Calculated properties

| Crystal | Space group | Case | Theory | Remark | Result |
|---|---|---|---|---|---|
| F6 Sr1 V1 | R-3m, no. 166 | under biaxial strain of +2% in the (11-20) plane | SevenNet-l3i5+D3(BJ) (machine-learned potential) | - | elastic strain energy 1.869 meV atom⁻¹; mean in-plane normal stress in the tension-positive convention 1.042 GPa |
| Nb1 Ti1 V1 W1 | F-43m, no. 216 | under biaxial strain of +1.5% in the (001) plane | PET-OMAD-S (machine-learned potential) | - | elastic strain energy 3.654 meV atom⁻¹; mean in-plane normal stress in the tension-positive convention 2.560 GPa |
| Pb2ZrTiO6 | Cm | -4.5% biaxial strain in the (010) plane | r2SCAN | - | elastic strain energy 45.36 meV atom⁻¹; mean in-plane normal stress in the tension-positive convention -12.50 GPa |
| ZrS3 (zirconium trisulfide) | P21/m, no. 11 | [010] axis strained uniaxially by -1.5% | GFN1-xTB (tight binding) | doubtful: it relaxed to a cell whose proportions differ from the given one's by over 8% | elastic strain energy 1.194 meV atom⁻¹; applied uniaxial stress (σ > 0 for tension) -1.342 GPa |
| beta-beryllia | - | [110] axis strained uniaxially by -1% | PET-MAD-S 1.6 (machine-learned potential) | - | elastic strain energy 0.764 meV atom⁻¹; applied uniaxial stress (σ > 0 for tension) -3.472 GPa |
| gurimite (barium orthovanadate) | - | [1-100] axis strained uniaxially by +1.5% | PET-OMAD-S (machine-learned potential) | - | elastic strain energy 0.780 meV atom⁻¹; applied uniaxial stress (σ > 0 for tension) 1.101 GPa |
| Ca3 Ga1 O1 | Pm-3m, no. 221 | under biaxial strain of +0.8% in the (001) plane | HSE06 | doubtful: the k-mesh, or the interpolation on it, may be too coarse | elastic strain energy 1.048 meV atom⁻¹; mean in-plane normal stress in the tension-positive convention 0.907 GPa |
| zinc-blende aluminium phosphide | F-43m, no. 216 | (111) biaxial strain, ε∥ = +3%, ε⊥ = 0 | WC | - | elastic strain energy 22.96 meV atom⁻¹; mean in-plane normal stress in the tension-positive convention 5.595 GPa |
| C2 Cu1 Na1 | P4/mmm, no. 123 | [100] axis strained uniaxially by -1% | mBEEF | - | elastic strain energy 0.558 meV atom⁻¹; applied uniaxial stress (σ > 0 for tension) -0.843 GPa |
| Ca2SnSe2S | Imm2 | +1.5% biaxial strain in the (001) plane | MACE-MPA-0 (machine-learned potential) | - | elastic strain energy 3.207 meV atom⁻¹; mean in-plane normal stress in the tension-positive convention 1.277 GPa |
| yuanjiangite (AuSn) | - | [11-20] axis strained uniaxially by +1% | HSE06 | doubtful: differences from other cells or methods may come from unequal k-meshes, smearings or other settings | elastic strain energy 0.561 meV atom⁻¹; applied uniaxial stress (σ > 0 for tension) 0.795 GPa |
| NaCl-type gallium(III) nitride | - | [001] axis strained uniaxially by -1% | BEEF-vdW | - | elastic strain energy 0.670 meV atom⁻¹; applied uniaxial stress (σ > 0 for tension) -2.164 GPa |
| ordered SnS1.5Se0.5 | P-1, no. 2 | under biaxial strain of -0.8% in the (100) plane | r²SCAN+D3(BJ)-ATM | - | elastic strain energy 1.492 meV atom⁻¹; mean in-plane normal stress in the tension-positive convention -1.244 GPa |
| Be2 P4 Si1 Sn1 | I-4, no. 82 | (001) biaxial strain, ε∥ = +3%, ε⊥ = 0 | optB86b-vdW | - | elastic strain energy 18.88 meV atom⁻¹; mean in-plane normal stress in the tension-positive convention 5.214 GPa |
| Hf1 O8 Sn3 | P-4m2, no. 115 | [001] axis strained uniaxially by -0.5% | SevenNet-l3i5+D3(BJ) (machine-learned potential) | - | elastic strain energy 0.131 meV atom⁻¹; applied uniaxial stress (σ > 0 for tension) -0.597 GPa |
| orthorhombic tridymite (SiO2) | C2221 | -1% biaxial strain in the (001) plane | non-SCC DFTB (tight binding) | - | elastic strain energy 0.627 meV atom⁻¹; mean in-plane normal stress in the tension-positive convention -0.720 GPa |